Formula, Symmetry, Method, Result
Ca3Au2In4, #12, DFT-r2SCAN, states at the Fermi level per eV per atom of its element (Ca 3d) 0.34; states at the Fermi level per eV per atom of its element (Au 5d) 0.070; states at the Fermi level per eV per atom of its element (In 5s) 0.029; states at the Fermi level per eV per atom of its element (In 5p) 0.52
Cs2RbUBr8, #10, r2SCAN+rVV10, site moments (U) 1.23 μB
Mg3(PO4)2·8H2O, C2/c, r2SCAN+rVV10, bulk over shear modulus 2.06; longitudinal sound speed 6.33 km/s; transverse sound speed 3.43 km/s; mean sound speed 3.83 km/s; Debye temperature 565 K; minimum lattice thermal conductivity 1.8 W/(m K)
Co(BrO4)2·6H2O, #164, r2SCAN+rVV10, electron density of states mass 0.78 m_e; effective density of conduction states at 300 K 1.7e+19 per cm³; distance to the next conduction band of its spin 0.83 eV; distance to the conduction bottom of the other spin 0.00 eV; hole density of states mass 33 m_e; effective density of valence states at 300 K 4.8e+21 per cm³
Ba5Pt2In, #140, DFT-r2SCAN, resistivity times mean free path along worst axis 63.4 ×10⁻¹⁶ Ω m²; spin polarisation of current 4 %
La2NiPtO6, #14, r2SCAN+U shifted to the HSE06 gap, onset of direct absorption at 1 per μm 3.65 eV; calculated onset above band gap 0.17 eV; onset of direct absorption at 10 per μm 3.99 eV; direct absorption at 589 nm 0.00 per μm; efficiency of an ideal solar cell 0.5 μm thick by direct absorption 0.7 %
NbCo2B, #14, DFT-r2SCAN, elastic constant (C11) 491 GPa; elastic constant (C12) 115 GPa; elastic constant (C13) 151 GPa; elastic constant (C22) 411 GPa; elastic constant (C23) 165 GPa; elastic constant (C33) 417 GPa
Y4IrAg3, #123, DFT-r2SCAN, resistivity times mean free path along worst axis 14.1 ×10⁻¹⁶ Ω m²